First-principles data

niobium(IV) carbide (NbC) (Fm3̄m, No. 225), vacancy-assisted Mn migration, on C's site, paired with a vacancy of C by DFT (r2SCAN) -> Q_Bader(Mn), lowest-energy state -0.11 e, magnetic moment of the manganese atom in the minimum-energy configuration 0.94 μ_B, defect-induced volume change upon relaxation, lowest-energy state 10.7 Å³, closest Mn-C contact in the lowest-energy structure 2.14 Å, closest Mn-Nb contact in the lowest-energy structure 2.23 Å
dinickel silicide (Ni₂Si) (Pnma, No. 62), vacancy-assisted Mn migration, on Ni's site, paired with a vacancy of Ni, axes b < a < c by DFT (r2SCAN) -> Q_Bader(Mn), lowest-energy state 0.71 e, magnetic moment of the manganese atom in the minimum-energy configuration 3.32 μ_B, defect-induced volume change upon relaxation, lowest-energy state -0.9 Å³, closest Mn-Si contact in the lowest-energy structure 2.47 Å, closest Mn-Ni contact in the lowest-energy structure 2.54 Å